| crystal | symmetry | system | functional | result |
|---|---|---|---|---|
| ordered Hf₀.₅Zr₀.₅Si₀.₅Ge₀.₅O₄ | I-4m2 | - | RPBE | directionally averaged hole effective mass (harmonic mean) 2.916 mₑ |
| Pt₂NiTe₃ | - | (100)-oriented film, around 8 Å in thickness, indices relative to the ordered structure's axes, outermost Te exchanged for Se | GGA-PBE | density of states N(E) averaged over approximately EF ± 0.2 eV 0.443 states/eV per atom |